Formula & System & Functional & Remark & Result \\
\hline
clean TiN(100) & reaction pyridine → C5H4N* + H* (by C-H scission, on the surface's metal atoms), 1.16 nm² surface unit cell & rev-vdW-DF2//r2SCAN+rVV10 & r2SCAN+rVV10 missed its lab check on barriers; its electronic state is in doubt & activation barrier (from the adsorbed state) 1.15 eV; transition-state energy (relative to the separated reactants) 0.21 eV \\
monoclinic (P21/c) HfO2 with Sr on 6.25% of the cation sites and compensating vacancies on 3.12% of the O sites, with the dopants filling adjacent cation planes in turn, normal to the polar phase's b axis & stress-free, Hf30Sr2O62 cell & r2SCAN+rVV10 & - & mean static permittivity (at fixed strain) 17.1; lowest principal static permittivity (at fixed strain) 14.3; middle principal static permittivity (at fixed strain) 17.8; highest principal static permittivity (at fixed strain) 19.1 \\
a-SiO$_2$ slab with 4.1 surface OH per nm² & reaction [C2H3O2]* + MoO2Cl2 → Cl* + [C2H3O2]MoO2Cl at a full inhibitor layer of acetic acid (bound by AcOH + OH* → C2H3O2* + H2O; 3.4 per nm²), less one molecule per cell,, 1.45 nm² periodic slab, gas held at 10 Pa & transition-state theory on ωB97M-V//r2SCAN+rVV10 & not checked against measurements; one patch of a glass that a learned potential made; the slab has a lower form; with estimated vibrations & log10 of the net rate per site in s⁻¹, ignoring competing reactions (250 °C) -7.4; log10 of the net rate per site in s⁻¹, ignoring competing reactions (400 °C) -5.9; log10 of the net rate per site in s⁻¹, ignoring competing reactions (550 °C) -4.9 \\
gas-phase reaction Si(CH3)3(OC(CH3)(CHC(CH3)(O))) → Hacac + Si(CH2)(CH3)2 & Hacac: acetylacetone (enol) & PBE0-D3(BJ) & - & magnitude of the transition state's imaginary frequency 689 cm-1; C-H distance in the transition state (breaking bond) 1.658 Å; Si-O distance in the transition state (breaking bond) 2.302 Å; O-H distance in the transition state (forming bond) 1.102 Å \\